Simulation summary

CH3CH2I* → C2H5* + I* on Rh(111) precovered with 6.0 Cl/nm², cell cross-section 1.01 nm^2 by rev-vdW-DF2 (remark: this method missed its lab check on clean surfaces' barriers) -> activation barrier from the adsorbed reactant 0.87 eV, reverse activation barrier from the separately adsorbed products 1.61 eV, energy of the transition state less that on the clean surface, both relative to the gas 0.80 eV
reaction MoO2(acac)2* → MoO(acac)2* + O* on Mo(110) precovered with 9.1 NH per nm², 1.75 nm² cell, acac: acetylacetonate by RPBE//rev-vdW-DF2 (remark: the layer rearranges into a higher form than its reference, and a lower one may exist; the layer has a lower arrangement that the search missed; the barrier may be too high, as the path starts above the reactants' lowest state) -> activation barrier from the adsorbed reactant 2.38 eV
the reaction CH3OH* → CH2OH* + H* on Ru(0001) precovered with 11.8 F per nm², 1.02 nm² cell by RPBE//rev-vdW-DF2 (remark: the barrier may be too high, as the path starts above the reactants' lowest state) -> activation barrier from the adsorbed reactant 1.68 eV, energy of the transition state less that on the clean surface, both relative to the gas 0.38 eV
reaction Ir(cod)(Cp)* → Ir(Cp)* + cod* on Ir(211) precovered with 7.7 O per nm², 1.82 nm² cell, cod: 1,5-cyclooctadiene by optB88-vdW//rev-vdW-DF2 (remark: the same calculation in rev-vdW-DF2 missed its lab check on clean surfaces' barriers) -> activation barrier from the adsorbed reactant 1.55 eV
cyclo[CH2CH2CH2CH2CH](ads) → cyclo[CH2CH2CH2CHCH](ads) + H(ads) over Al/Cu-terminated θ-CuAl2(101) by RPBE//rev-vdW-DF2 -> activation barrier from the adsorbed reactant 1.07 eV